DFT results

formula & system & theory & remark & result \\
\hline
amorphous indium zinc oxide with an atomic In:Zn ratio of 1:1 & O atom (bonded to 2 In and 2 Zn at 2.00 to 2.23 Å), melt-quench model no. 6, without defects & LAK on r2SCAN geometries & such values missed their lab check; a learned potential made the glass & electric quadrupole coupling constant C_Q of the O-17 nucleus -1.38 MHz \\
amorphous indium zinc oxide with an atomic In:Zn ratio of 1:5 & O atom (bonded to 4 Zn; 3.17 Å from the defect) at an O vacancy (charge 0; the missing O was bonded to 1 In and 3 Zn; nearest metals Zn at 1.7 Å, Zn at 1.9 Å, Zn at 2.0 Å, In at 2.6 Å and Zn at 3.1 Å) & HSE06 on r2SCAN geometries & such values missed their lab check; a learned potential made the glass; it may ionize in a larger cell; the sign means little, as η is near 1 & electric quadrupole coupling constant C_Q of the O-17 nucleus -1.89 MHz \\
amorphous oxide with a metal composition of In:Ga:Zn = 3:2:1 & O atom (bonded to 2 In and 1 Ga; 3.46 Å from the defect) at interstitial H (charge -1; as a hydroxyl; nearest metals Ga at 2.3 Å, In at 2.3 Å, In at 2.6 Å, In at 2.9 Å and Ga at 2.9 Å) & DFT (r2SCAN) & such values missed their lab check; a learned potential made the glass; it may ionize in a larger cell; metals trap two of the electrons, and in HSE06 such forms are almost never as stable as charge +1 & electric quadrupole coupling constant C_Q of the O-17 nucleus 4.83 MHz; ηQ 0.32 \\
amorphous gallium zinc oxide with an atomic Ga:Zn ratio of 5:1 & O atom (bonded to 3 Ga; 2.55 Å from the defect) at an O vacancy holding two H (charge 0; as two H on metals; the missing O was bonded to 3 Ga; nearest metals Ga at 1.7 Å, Ga at 1.9 Å, Ga at 2.3 Å, Ga at 3.3 Å and Ga at 3.4 Å) & LAK on r2SCAN geometries & such values missed their lab check; a learned potential made the glass & electric quadrupole coupling constant C_Q of the O-17 nucleus 4.30 MHz \\
In2O3 with an amorphous structure & O atom (bonded to 3 In at 2.03 to 2.15 Å) (the lower in coupling of 2 such), melt-quench model no. 7, without defects & r2SCAN with semicore states & such values missed their lab check; a learned potential made the glass & electric quadrupole coupling constant C_Q of the O-17 nucleus 3.28 MHz \\
amorphous oxide with a metal composition of In:Ga:Zn = 2:3:1 & O atom (bonded to 1 In and 2 Ga; 2.44 Å from the defect) at an O vacancy holding two H (charge 0; as two H on metals; the missing O was bonded to 1 In and 2 Ga; nearest metals In at 1.9 Å, Ga at 2.0 Å, Ga at 2.5 Å, Ga at 3.2 Å and Ga at 3.6 Å) & HSE06 on r2SCAN geometries & such values missed their lab check; a learned potential made the glass; includes a lasting rearrangement of the glass & electric quadrupole coupling constant C_Q of the O-17 nucleus 5.04 MHz \\
amorphous oxide with a metal composition of In:Ga:Zn = 1:4:1 & O atom (bonded to 3 Ga; 3.32 Å from the defect) at an O vacancy holding two H (charge +2; as one H on metal and a hydroxyl; the missing O was bonded to 3 Ga and 1 Zn; nearest metals Ga at 1.8 Å, Ga at 2.0 Å, Ga at 2.4 Å, Zn at 2.7 Å and Ga at 3.5 Å) & HSE06 on r2SCAN geometries & such values missed their lab check; a learned potential made the glass & electric quadrupole coupling constant C_Q of the O-17 nucleus 6.13 MHz \\
amorphous In-Ga oxide (In:Ga = 2:1) & O atom (bonded to 2 In and 2 Ga at 1.91 to 2.26 Å), defect-free, quenched sample 7 & LAK on r2SCAN geometries & such values missed their lab check; a learned potential made the glass & electric quadrupole coupling constant C_Q of the O-17 nucleus -1.42 MHz \\
amorphous Ga2O3 & O atom (bonded to 3 Ga; to 4 Ga without the defect; 2.61 Å from the defect) at interstitial H (charge -1; as H on metal; nearest metals Ga at 1.5 Å, Ga at 2.5 Å, Ga at 2.8 Å, Ga at 3.0 Å and Ga at 3.2 Å) & LAK on r2SCAN geometries & such values missed their lab check; a learned potential made the glass; usually not the lowest form at this charge; includes a lasting rearrangement of the glass & electric quadrupole coupling constant C_Q of the O-17 nucleus 4.95 MHz \\
amorphous oxide with a metal composition of In:Ga:Zn = 10:1:1 & O atom (bonded to 2 In, 1 Ga and 1 Zn; 2.52 Å from the defect) at interstitial H (charge -1; as H on metal; nearest metals In at 1.9 Å, In at 2.2 Å, Ga at 2.9 Å, Zn at 2.9 Å and In at 3.1 Å) & DFT (r2SCAN) & such values missed their lab check; a learned potential made the glass; usually not the lowest form at this charge & electric quadrupole coupling constant C_Q of the O-17 nucleus 2.79 MHz; ηQ 0.52 \\
amorphous oxide with a metal composition of In:Ga:Zn = 1:1:4 & O atom (bonded to 1 In and 3 Zn; 3.09 Å from the defect) at an O vacancy (charge 0; the missing O was bonded to 1 In and 3 Zn; nearest metals Zn at 1.5 Å, Zn at 1.6 Å, Zn at 1.6 Å, In at 2.4 Å and Zn at 3.6 Å) & HSE06 on r2SCAN geometries & such values missed their lab check; a learned potential made the glass & electric quadrupole coupling constant C_Q of the O-17 nucleus 1.16 MHz \\
amorphous indium zinc oxide with an atomic In:Zn ratio of 1:2 & O atom (bonded to 4 Zn; 3.35 Å from the defect) at an O vacancy holding two H (charge 0; as two H on metals; the missing O was bonded to 1 In and 3 Zn; nearest metals Zn at 1.8 Å, In at 1.8 Å, Zn at 2.2 Å, Zn at 2.7 Å and In at 3.2 Å) & LAK on r2SCAN geometries & such values missed their lab check; a learned potential made the glass & electric quadrupole coupling constant C_Q of the O-17 nucleus 1.54 MHz \\
amorphous Ga-Zn oxide (Ga:Zn = 1:5) & O atom (bonded to 2 Ga and 1 Zn; 3.42 Å from the defect) at interstitial H (charge -1; as a hydroxyl; nearest metals Zn at 2.3 Å, Zn at 2.4 Å, Zn at 2.5 Å, Ga at 2.5 Å and Zn at 2.7 Å) & LAK on r2SCAN geometries & such values missed their lab check; a learned potential made the glass; metals trap two of the electrons, and in HSE06 such forms are almost never as stable as charge +1; includes a lasting rearrangement of the glass & electric quadrupole coupling constant C_Q of the O-17 nucleus 5.31 MHz \\
amorphous gallium zinc oxide with an atomic Ga:Zn ratio of 1:1 & O atom (bonded to 2 Ga and 1 Zn; 3.30 Å from the defect) at interstitial H (charge +1; as a hydroxyl; nearest metals Zn at 2.3 Å, Ga at 2.3 Å, Zn at 2.4 Å, Ga at 2.6 Å and Ga at 2.6 Å) & DFT (r2SCAN) & such values missed their lab check; a learned potential made the glass & electric quadrupole coupling constant C_Q of the O-17 nucleus 3.97 MHz; ηQ 0.59 \\
amorphous indium zinc oxide with an atomic In:Zn ratio of 2:1 & O atom (bonded to 3 In and 1 Zn; 3.20 Å from the defect) at an O vacancy with one H 3.1 Å away (charge -1; as H on metal; the missing O was bonded to 3 In; the metals nearest to the vacant site are In at 1.5 Å, In at 2.1 Å, In at 2.4 Å, Zn at 2.4 Å and In at 3.6 Å) & LAK on r2SCAN geometries & such values missed their lab check; a learned potential made the glass; it may ionize in a larger cell; metals trap two of the electrons, and in HSE06 such forms are almost never as stable as charge +1; includes a lasting rearrangement of the glass & electric quadrupole coupling constant C_Q of the O-17 nucleus -3.25 MHz \\
a-InGaZnO4 obtained at a quenching rate of 3 K ps⁻¹ & O atom (bonded to 2 Ga and 1 Zn; 2.67 Å from the defect) at an O vacancy with one H 2.2 Å away (charge -1; as H on metal; the missing O was bonded to 2 Ga and 1 Zn; the metals nearest to the vacant site are Ga at 1.6 Å, Ga at 1.6 Å, Zn at 2.1 Å, Ga at 3.2 Å and Zn at 3.4 Å) & HSE06 on r2SCAN geometries & such values missed their lab check; a learned potential made the glass; metals trap two of the electrons, and in HSE06 such forms are almost never as stable as charge +1 & electric quadrupole coupling constant C_Q of the O-17 nucleus 5.31 MHz \\
amorphous oxide with a metal composition of In:Ga:Zn = 1:1:2 & O atom (bonded to 1 Ga and 2 Zn at 1.82 to 1.91 Å), melt-quench model no. 8, without defects & r2SCAN with semicore states & such values missed their lab check; a learned potential made the glass & electric quadrupole coupling constant C_Q of the O-17 nucleus 4.42 MHz \\
amorphous In-Ga-Zn oxide (In:Ga:Zn = 2:1:3) & O atom (bonded to 2 In and 2 Zn; 2.47 Å from the defect) at interstitial H (charge -1; as H on metal; nearest metals Ga at 1.6 Å, Zn at 1.9 Å, Zn at 3.1 Å, In at 3.2 Å and In at 3.3 Å) & LAK on r2SCAN geometries & such values missed their lab check; a learned potential made the glass; usually not the lowest form at this charge; includes a lasting rearrangement of the glass & electric quadrupole coupling constant C_Q of the O-17 nucleus 2.17 MHz \\
amorphous gallium zinc oxide with an atomic Ga:Zn ratio of 2:1 & O atom (bonded to 1 Ga and 3 Zn; to 2 Ga and 3 Zn without the defect; 2.33 Å from the defect) at an O vacancy holding one H (charge +1; as H on metal; the missing O was bonded to 2 Ga and 2 Zn; nearest metals Zn at 1.9 Å, Ga at 1.9 Å, Zn at 2.4 Å, Ga at 2.4 Å and Zn at 3.4 Å) & HSE06 on r2SCAN geometries & such values missed their lab check; a learned potential made the glass & electric quadrupole coupling constant C_Q of the O-17 nucleus -3.32 MHz \\
amorphous indium zinc oxide with an atomic In:Zn ratio of 1:3 & O atom (bonded to 4 Zn; 2.14 Å from the defect) at interstitial H (charge -1; as H on metal; nearest metals Zn at 1.5 Å, Zn at 1.8 Å, Zn at 2.1 Å, Zn at 2.7 Å and Zn at 3.1 Å) & DFT (r2SCAN) & such values missed their lab check; a learned potential made the glass; usually not the lowest form at this charge & electric quadrupole coupling constant C_Q of the O-17 nucleus -1.90 MHz; ηQ 0.69 \\
amorphous In-Ga-Zn oxide (In:Ga:Zn = 3:1:1) & O atom (bonded to 3 In and 1 Zn; 2.55 Å from the defect) at an O vacancy holding one H (charge +1; as H on metal; the missing O was bonded to 2 In and 2 Zn; nearest metals Zn at 1.9 Å, Zn at 1.9 Å, In at 2.1 Å, In at 2.5 Å and Zn at 3.7 Å) & LAK on r2SCAN geometries & such values missed their lab check; a learned potential made the glass & electric quadrupole coupling constant C_Q of the O-17 nucleus 1.64 MHz \\
amorphous indium gallium oxide with an atomic In:Ga ratio of 1:1 & O atom (bonded to 4 In; 2.37 Å from the defect) at an O vacancy holding one H (charge +1; as H on metal; the missing O was bonded to 3 In and 1 Ga; nearest metals In at 2.5 Å, In at 2.5 Å, In at 2.7 Å, Ga at 2.7 Å and In at 3.0 Å) & DFT (r2SCAN) & such values missed their lab check; a learned potential made the glass; includes a lasting rearrangement of the glass & electric quadrupole coupling constant C_Q of the O-17 nucleus -2.47 MHz; ηQ 0.41 \\
amorphous In-Ga-Zn oxide (In:Ga:Zn = 1:2:1) & O atom (of a hydroxyl; neighbours Ga at 1.89 Å (which has 5 O), Zn at 2.00 Å (4 O); H at 0.976 Å; 0.98 Å from the defect) at interstitial H (charge +1; as a hydroxyl; nearest metals Ga at 2.4 Å, Zn at 2.6 Å, Ga at 2.7 Å, Ga at 3.3 Å and In at 3.4 Å) & LAK on r2SCAN geometries & such values missed their lab check; a learned potential made the glass; the sign means little, as η is near 1 & electric quadrupole coupling constant C_Q of the O-17 nucleus -6.20 MHz; ηQ 0.81 \\
amorphous gallium zinc oxide with an atomic Ga:Zn ratio of 1:2 & O atom (bonded to 1 Ga and 3 Zn; 2.21 Å from the defect) at interstitial H (charge -1; as a hydroxyl; nearest metals Ga at 2.4 Å, Ga at 2.6 Å, Zn at 2.6 Å, Zn at 2.8 Å and Zn at 3.0 Å) & HSE06 on r2SCAN geometries & such values missed their lab check; a learned potential made the glass; metals trap two of the electrons, and in HSE06 such forms are almost never as stable as charge +1 & electric quadrupole coupling constant C_Q of the O-17 nucleus -2.65 MHz \\